Calculated properties

## free-standing 2H-WSe2 monolayer with an adsorbed Ca atom
dielectric-dependent range-separated hybrid r2SCAN results
remark: such values missed their lab check
E(2+/1+) - E_VBM: 0.56 eV
E_CBM - E(2+/1+): 2.02 eV
(+2/+1) charge transition level relative to the vacuum level: -5.21 eV
E(1+/0) - E_VBM: 1.83 eV
E_CBM - E(1+/0): 0.75 eV
(+1/0) charge transition level relative to the vacuum level: -3.94 eV

## atomic N adsorbed on Ir(111) precovered with 1.9 hfac per nm², 1.61 nm² cell, hfac: hexafluoroacetylacetonate
r2SCAN+rVV10//rev-vdW-DF2 results
remark: the same calculation in rev-vdW-DF2 missed its lab check on clean surfaces
formation energy w.r.t. NH3(g) + H2(g): 0.61 eV

## tetragonal ZrO2 (101) in P42/nmc, no. 137, tetragonal structure, 17.8 Å slab, cut between atomic planes 1.17 Å apart, with O outermost on both sides, reconstructed in a cell of 3.60 × 12.70 Å
r2SCAN results
remark: on a k-mesh that may miss the band edges
calculated band gap E_g of the slab (surface states included): 4.45 eV

## HfSiO4 in I41/amd, B on Si's site next to a vacancy of O, charge 0, spin 1/2, about Cs symmetry, nucleus: Si with 4 O at 1.62 to 1.63 Å, 3.6 Å from the atom with the most spin
HSE06 results
remark: the isotropic part lacks core polarization
²⁹Si isotropic hyperfine coupling constant: -12.2 MHz
silicon-29 dipolar hyperfine coupling constant (A∥ − A_iso)/2: -0.70 MHz

## chlorinated rutile TiO2(110), with 2.6 terminal Cl and 2.6 bridging Cl per nm², O atom (bonded to Ru, and to Ti of the surface; one of 2 alike) of intact adsorbed RuO4, coverage 0.87 per nm²
r2SCAN+rVV10 results
oxygen–ruthenium bond length: 1.71 angstrom
r(O_ads–Ti_surf): 2.28 angstrom
height z (z = 0 at the top heavy atom of the adsorbate-free surface): -0.4 angstrom

## Al3Sc in Pm-3m, L12 structure, in tension along [210], other stresses relaxed
r2SCAN results
energy relative to the unstrained structure at 15% tensile strain: 127.8 meV per atom
energy relative to the unstrained structure at 17.5% tensile strain: 158.2 meV per atom
energy relative to the unstrained structure at 18.8% tensile strain: 173.3 meV per atom
energy relative to the unstrained structure at 20% tensile strain: 187.8 meV per atom

## RhCl(PF3)2 on the (111) surface of rhodium precovered with 11.4 aluminum atoms per nm², 1.57 nm² cell
rev-vdW-DF2 results
remark: the surface itself rearranges; the layer rearranges into a lower form than its reference; an adsorbed state may be short-lived; it may split as it lands; the search may have missed a lower arrangement of the layer
shortest Rh–Al bond length between adsorbate and surface: 2.49 angstrom
shortest Cl–Al bond length between adsorbate and surface: 2.21 angstrom
Rh–Cl bond distance in the adsorbate: 2.76 angstrom
d_max(Rh-P) within the adsorbate: 2.22 angstrom
d_max(F-P) within the adsorbate: 1.59 angstrom

## ZnO (space group P63mc) doped with 1.2×10²¹ cm⁻³ Ce (2.78% of the Zn sublattice), periodic array of neutral dopants, at the undoped r2SCAN lattice, site symmetry m, no spin-orbit coupling
LAK on r2SCAN geometries results
remark: not checked against measurements; another form is close in energy, and other methods may prefer it
penetration of the Fermi level into the rigid conduction band of the undoped host filled with as many electrons: 1.181 eV
rigid-band DOS at E_F of the host at the same n-type carrier concentration: 2e+21 per eV per cm³

## AlCl3 adsorbed on the Al/Co-terminated (110) surface of CoAl precovered with Al at 14.3 nm⁻², 0.91 nm² cell
rev-vdW-DF2 results
nearest-neighbor distance from adsorbate Al to surface Al: 2.73 angstrom
shortest Cl–Al bond length between adsorbate and surface: 2.39 angstrom
d_max(Al-Cl) within the adsorbate: 2.34 angstrom

## non-crystalline Ga-Zn oxide of metal composition Ga:Zn = 1:1, O atom (bonded to 1 Ga and 2 Zn; 3.54 Å from the defect) at interstitial H (charge -1; as H on metal; nearest metals Zn at 1.7 Å, Zn at 1.8 Å, Ga at 3.0 Å, Ga at 3.1 Å and Ga at 3.1 Å)
r2SCAN results
remark: such values missed their lab check; a learned potential made the glass; usually not the lowest form at this charge
nuclear quadrupole coupling constant C_Q of ¹⁷O: 5.60 MHz
EFG asymmetry parameter η: 0.74

## formation of AlH(CH2)(CH3) and CHF3 from AlH(CH3)2 and CF3 via gas-phase abstraction
PW6B95-D3(BJ)//ωB97X-D3(BJ) results
remark: the same calculation in ωB97M-V missed its lab check on activation energies
enthalpy barrier at 298 K with respect to the free reactants on the doublet potential energy surface: 25.9 kJ mol⁻¹

## rhombohedral BaTiO3 in R3m, Ag on Ti's site
r2SCAN with HSE06 band edges results
most positive stable charge state: 1 e
lowest value of q among the stable charge states: -3 e

## wurtzite ZnO in P63mc, Os on Zn's site, charge +1, spin 3/2, about Cs symmetry, nucleus: Os with 5 O at 1.96 to 2.25 Å, part of the defect and with the most spin
DD-PBE0 on HSE06 geometries results
remark: the ground state is unsure
site spin magnetisation (Voronoi-cell integration): 2.193 electrons

## protolytic elimination of CH3OH from Si(OCH3)4 + HCl to form SiCl(OCH3)3 in the gas phase
ωB97X-D3(BJ) results
Si–O bond distance (reacting bond, first reactant): 1.63 angstrom
Mayer bond order in reactant 1 of the Si–O bond involved in the reaction: 1.21
Hirshfeld charge q_Si in reactant 1: 0.55 e
reacting H-Cl bond distance in reactant 2: 1.28 angstrom
Mayer bond order of the second reactant's reacting hydrogen–chlorine bond: 0.99

## amorphous In-Ga-Zn oxide (In:Ga:Zn = 5:1:6), In atom (bonded to 5 O at 2.12 to 2.34 Å), defect-free, quenched sample 6
r2SCAN with semicore states results
remark: such values missed their lab check, which had only other elements; a learned potential made the glass
C_Q (e²qQ/h) of ¹¹⁵In: 261 MHz

## monoclinic ZnGaInO4 in P2/m, no. 10, zinc on the gallium site complexed with lithium at the zinc position, Ga and Zn ordered in rows, charge -1, spin 1/2, about C1 symmetry, nucleus: O with 1 Li at 1.95 Å and 3 In at 2.12 to 2.14 Å, 2.81 Å from the atom with the most spin
HSE06 results
net p-electron spin within the atom's projector augmented-wave sphere: 0.026 electrons